DFT results

According to DFT (r2SCAN), KNa3MoO5 in C2/m has an average Bader volume of K of 19.0 Å3, an average Bader volume of Na of 8.6 Å3, an average Bader volume of Mo of 10.0 Å3 and an average Bader volume of O of 18.0 Å3.

According to DFT (r2SCAN), Cu3SeS in Ama2 has an average Bader volume of Cu of 15.8 Å3, an average Bader volume of Se of 26.3 Å3 and an average Bader volume of S of 24.0 Å3.

At the DFT (r2SCAN) level, LaRh5Sn2 in Immm shows an average Bader volume of La of 21.4 Å3, an average Bader volume of Rh of 18.6 Å3 and an average Bader volume of Sn of 17.9 Å3.

According to DFT (r2SCAN), Rh3IrZn2 in P4/mmm has an average Bader volume of Rh of 15.0 Å3, an average Bader volume of Ir of 15.0 Å3 and an average Bader volume of Zn of 10.7 Å3.